AlSb (F-43m), O_Sb at the Al core of the 90° Shockley partial dislocation, Burgers vector 1/6⟨112⟩, line along ⟨110⟩, glide plane (111), core structure: glide set, with the double-period reconstruction, one defect per 17.5 Å of line; r²SCAN; nearest-neighbor distance of O at the dislocation core, charge state +1 1.83 Å; q_Löwdin(O) at the dislocation core, defect charge q = +1 -0.82 e; lowest-energy site to core center distance (q = +1) 1.3 Å; excess Voronoi volume of its most stable site in the clean dislocation core, for charge state +1 2.3 %